{"compound": "Sr3PtGa3Ge2", "space_group": "#157", "system": "neutral germanium monovacancy (V_Ge), 27-atom supercell, referenced to the pure elements", "method": "DFT (PBEsol)", "formation energy [eV]": 0.60}
{"compound": "Y6RuSb2", "space_group": "P-62m", "system": "neutral Ru interstitial, 27-atom cell, from the pure elements", "method": "DFT (PBEsol)", "formation energy [eV]": 0.67}
{"compound": "In4GaAs5", "space_group": "I-4m2", "system": "neutral Ga-on-In antisite (site 1 of 2), 30-atom cell, from the pure elements", "method": "PET-OMAD-S+D3(BJ) (machine-learned potential)", "formation energy [eV]": -0.23}
{"compound": "Ru5Al6", "space_group": "#12", "system": "neutral ruthenium interstitial (Ru_i), 33-atom host supercell, Al-rich regime", "method": "DFT (PBEsol)", "remark": "doubtful: it relaxed to a cell whose proportions differ from the given one's by over 8%", "formation energy [eV]": -0.15}
{"compound": "MgAu3Cu", "space_group": "C2/c", "system": "neutral Au-on-Mg antisite, 30-atom cell, from the pure elements", "method": "MACE-MPA-0 (machine-learned potential)", "formation energy [eV]": 1.41}
{"compound": "Sc6ZnSe5", "space_group": "C2/m", "system": "neutral Sc vacancy (site 2 of 2), 36-atom cell, from the pure elements", "method": "r2SCAN+SOC", "remark": "doubtful: it includes the strain energy of another functional's geometry", "formation energy [eV]": 1.72}
{"compound": "HfZr2Pt4Sb4", "space_group": "#121", "system": "neutral antimony monovacancy (V_Sb) (4-fold site), 33-atom supercell, referenced to the pure elements", "method": "HSE06 hybrid DFT", "remark": "doubtful: it includes the strain energy of another functional's geometry", "formation energy [eV]": 4.55}
{"compound": "SrCaAuSi3", "space_group": "#69", "system": "neutral calcium monovacancy (V_Ca), 24-atom supercell, referenced to the pure elements", "method": "rev-vdW-DF2", "remark": "doubtful: it includes the strain energy of another functional's geometry", "formation energy [eV]": 3.39}
{"compound": "Hg10SSeTe8", "space_group": "#1", "system": "neutral oxygen interstitial (O_i), 40-atom supercell, referenced to the pure elements", "method": "DFT (PBEsol)", "formation energy [eV]": -0.49}
{"compound": "Mg5Rh6Bi", "space_group": "#12", "system": "neutral magnesium monovacancy (V_Mg) (site 2 of 3), 36-atom supercell, referenced to the pure elements", "method": "HSE06 hybrid DFT", "remark": "doubtful: it includes the strain energy of another functional's geometry", "formation energy [eV]": 4.24}
{"compound": "La2Ag3Zn4In", "space_group": "#115", "system": "neutral indium-on-silver antisite (In_Ag) (5-fold site), 30-atom supercell, referenced to the pure elements", "method": "DFT (PBEsol)", "formation energy [eV]": -0.29}
{"compound": "BeCd4SSe4", "space_group": "#160", "system": "neutral selenium monovacancy (V_Se) (site 3 of 4), 40-atom supercell, referenced to the pure elements", "method": "r2SCAN meta-GGA", "formation energy [eV]": 2.81}